## Co in P63/mmc, (30-32)-oriented surface, non-reconstructed, misoriented from (10-11), terraces capped by a narrowly spaced plane pair, energetically preferred edge termination at the PBEsol level, its lowest-coordination site being Co with 8 nearest neighbors
RPBE on rescaled PBEsol geometries results
remark: not checked against measurements
work function: 4.6 eV
expt.: Co (phase not stated): work function = 5 eV (clean surface in vacuum)